Simulation summary

acidic In–As hydrolysis (cluster: In(OH)2(H2O)-AsH2, model for: InAs, etchant: aq. H3O⁺), 3 further explicit waters, etchant at 1 mol/L, hydrolysis; ωB97M-V/SMD//B3LYP-D4 (remark: this method missed its lab check; includes the metal's uptake of water; the metal may hold too few waters); electronic energy of the first transition state relative to the separated reactants (3 H transfers) -7.5 kJ/mol